rev-vdW-DF2 run on Cd5ZnS4Te2 (Cm) finished: formation energy = -0.60 eV per atom
GGA-PBEsol run on Y4ZrTa3As4 (C2/m) finished: elastic Debye temperature = 320.9 K
LDA run on Pd4Pt2Ge3 (Amm2) (remark: doubtful: the cell and its end members may not have kept one structure) finished: energy of mixing from Pt2Ge and Pd2Ge in the P-62m structure = -27.98 meV/atom
GGA-PBEsol run on MgRhCu2 (I-4m2), constrained to the MgAgCu2 lattice finished: resistivity at 300 K = 12.1 μΩ cm
HISS run on ScSn (Cmcm) finished: density of states within about 0.2 eV of the Fermi level = 0.417 states/eV per atom, mean Fermi velocity = 5.823 10⁵ m/s
GGA-PBEsol run on PbZn3TeSSe2 (Cm) finished: volume = 25.1 Å³ per atom
RS-DDH run on CaMnF6 (R-3m), constrained to the SrMnF6 lattice finished: net magnetic moment = 0.38 μB per atom
r²SCAN run on LuIn2AuO6 (P-1) finished: formation energy = -1.89 eV per atom
LDA run on sodium zinc arsenate (NaZnAsO4) (I-4), -2% [100] uniaxial strain finished: calculated band gap = 2.96 eV
PET-OMAD-S (machine-learned potential) run on La2Pd2SiAs (P-6m2) finished: formation energy = -1.11 eV per atom
HSE run on BaSr3S4 (P4/mmm) finished: calculated band gap = 3.29 eV
revM11 run on YSc2AlN4 (R-3m) finished: calculated smallest direct gap = 8.258 eV
r²SCAN run on RhCuAl4 (R-3m) finished: density of states within about 0.2 eV of the Fermi level = 0.344 states/eV per atom, Drude plasma energy (mean over directions) = 6.951 eV, Drude plasma energy (in the basal plane) = 7.288 eV, Drude plasma energy (along c) = 6.221 eV, resistivity times mean free path, ρλ (mean over directions) = 9.958 10⁻¹⁶ Ω m², resistivity times mean free path, ρλ (in the basal plane) = 9.042 10⁻¹⁶ Ω m²
EAM (force field) run on ZrNiAuAl (P-6m2) finished: lowest optical phonon at the zone centre (negative if imaginary) = 58.81 cm⁻¹
PET-MAD-S 1.6 (machine-learned potential) run on BaZnGa2Al (I-4m2) finished: elastic constant C44 = 50.13 GPa, Poisson's ratio (Hill average) = 0.206, longitudinal speed of sound in a polycrystal = 4.272 km/s, transverse speed of sound in a polycrystal = 2.600 km/s, elastic Debye temperature = 304.4 K
r²SCAN run on LaCoNiP2 (I-4m2), +1% biaxial strain in the (001) plane finished: lattice constant a = 3.845 Å, density = 6.516 g/cm³, mean distance to the nearest neighbour = 2.425 Å, shortest distance from La to its first shell of neighbours = 3.148 Å, longest distance from La to its first shell of neighbours = 3.351 Å
LDA run on MgPtSi (F-43m) finished: lowest optical phonon at the zone centre (negative if imaginary) = 213.6 cm⁻¹
r²SCAN run on Mn2FeIn (F-43m) (remark: not the ground state) finished: lowest optical phonon at the zone centre (negative if imaginary) = 143.4 cm⁻¹
GGA-PBEsol run on V2SiSb3 (P-4m2), constrained to the Ti2SiSb3 lattice finished: resistivity at 300 K = 117.1 μΩ cm
r²SCAN run on PdAuAgIn (I-4m2), -3.6% biaxial strain in the (100) plane, other dimensions held (remark: without LO-TO splitting) finished: highest zone-center phonon frequency = 197 cm⁻¹
PET-OMat-S (machine-learned potential) run on Cr5S4 (I4/m) (remark: not the ground state) finished: lowest optical phonon at the zone centre (negative if imaginary) = 155.7 cm⁻¹
rVV10 run on Sn4TiS4Se6 (P3m1), +0.75% biaxial strain parallel to (0001) finished: lowest optical phonon at the zone centre (negative if imaginary) = -64.06 cm⁻¹
HSE run on CdHgZn4S4Se2 (Cm) finished: density = 5.244 g/cm³, mean distance to the nearest neighbour = 2.403 Å, lattice constant a = 6.931 Å, lattice constant b = 12.08 Å, lattice constant c = 6.931 Å, β of the conventional cell = 110.0 °
PET-OMat-S (machine-learned potential) run on AgCu2Al (Pmm2) finished: bulk modulus = 114 GPa
GGA-PBEsol run on V2GeN (P63/mmc) finished: bulk modulus = 209 GPa
r²SCAN run on Sn6SiO8 (F-43m) finished: lowest optical phonon at the zone centre (negative if imaginary) = -88.94 cm⁻¹, mean electronic relative permittivity = 5.019, birefringence (extraordinary less ordinary index) = 0.000
r²SCAN+D3(BJ) run on ZrTa3Si4Te4 (I4mm) finished: density of states within about 0.4 eV of the Fermi level = 0.352 states/eV per atom, highest zone-centre vibration of the computed cell = 433.2 cm⁻¹, energy of mixing from TaSiTe and ZrSiTe in the P4/nmm structure = 8.678 meV/atom
GGA-PBEsol run on CaLa2ZrO6 (R3) finished: lowest optical phonon at the zone centre (negative if imaginary) = 117.0 cm⁻¹, mean electronic relative permittivity = 4.570, long-wavelength refractive index (mean over directions) = 2.138, birefringence (extraordinary less ordinary index) = -0.061
rev-vdW-DF2 run on silicon carbide (SiC) (P-6m2), +0.5% [11-20] uniaxial strain finished: energy relative to the unstrained cell = 0.489 meV/atom, uniaxial stress, positive in tension = 2.299 GPa
r²SCAN run on MgZn2S2Te (Imm2), -2.4% [100] uniaxial strain finished: longest distance from S to its first shell of neighbours = 2.453 Å, mean transverse strain = 0.668 %
GFN1-xTB (tight binding) run on NbWS4 (P2/m) (remark: doubtful: the cell and its end members may not have kept one structure) finished: energy of mixing from NbS2 and WS2 in the P-3m1 structure = -28.44 meV/atom
PBEsol+DMFT run on Co2NiZnN (P4/mmm) finished: largest lasting moment of a d shell in the paramagnet = 0.706 μB, largest instantaneous moment of a d shell = 1.521 μB, mass enhancement of the quasiparticles = 2.500